formula; space group; method; plasma frequency [eV]; rms Fermi velocity [×10⁵ m/s]; resistivity times mean free path [×10⁻¹⁶ Ω m²]
Nb₆IrPt; Pm3̄, #200; r2SCAN; 3.01; 2.49; 15.6